## AuCuAl$_{4}$ (I422, no. 97), uniaxial [001] strain of +2%, laterally clamped
PW91 results
density of electronic states g(E) within roughly 0.2 eV on either side of the Fermi level: 0.350 states/eV per atom

## NbCrSe2 (P-6m2), -2% biaxial strain in the (10-10) plane
RPBE results
remark: not the ground state
density of electronic states g(E) within roughly 0.2 eV on either side of the Fermi level: 0.349 states/eV per atom
⟨v$_{F}$⟩: 3.738 10⁵ m/s
spin polarisation near the Fermi level: 34.20 %
highest spin magnetic moment among all atomic sites: 3.635 μ_B

## MnP-type NiGe, shear strain of +6.75% between the [010] and [001] directions
DFT (LDA) results
density of electronic states g(E) within roughly 0.2 eV on either side of the Fermi level: 0.318 states/eV per atom
elastic strain energy: 14.40 meV atom⁻¹
tangential stress: 5.104 GPa

## Pd$_{3}$Ag$_{3}$Sn$_{2}$ (Pmm2, no. 25), -2.4% biaxial strain parallel to (100), zero out-of-plane strain
DFT (r2SCAN) results
density of electronic states g(E) within roughly 0.2 eV on either side of the Fermi level: 0.355 states/eV per atom
elastic strain energy: 17.76 meV atom⁻¹
average in-plane stress (tensile positive): -7.534 GPa

## Ti$_{3}$MoRuCo (P4mm, no. 99), under biaxial strain of +1% in the (001) plane
DFT-PBEsol results
density of electronic states g(E) within roughly 0.2 eV on either side of the Fermi level: 0.794 states/eV per atom
spin polarisation near the Fermi level: -8.44 %
highest spin magnetic moment among all atomic sites: 0.408 μ_B

## Ag$_{2}$PtH$_{4}$ (I4/mmm, no. 139)
DFT-PBEsol results
density of electronic states g(E) within roughly 0.2 eV on either side of the Fermi level: 0.049 states/eV per atom

## Mn3Zn2Al (P4/mmm)
revPBE results
density of electronic states g(E) within roughly 0.2 eV on either side of the Fermi level: 0.708 states/eV per atom
spin polarisation near the Fermi level: -48.31 %
highest spin magnetic moment among all atomic sites: 3.059 μ_B

## HfNb$_{4}$N$_{5}$ (I4/mmm, no. 139), at 3 GPa
DFT-PBEsol results
density of electronic states g(E) within roughly 0.2 eV on either side of the Fermi level: 0.373 states/eV per atom